DFT results

adsorbed NbCl5 on clean RuAl(110) (adsorbed as the whole molecule, 1.00 per square nanometre) was studied in rev-vdW-DF2 (remark: at best metastable, as a reacted form is lower in r2SCAN+rVV10), where its closest bonding distance of adsorbate Nb to surface Al equals 2.63 Å.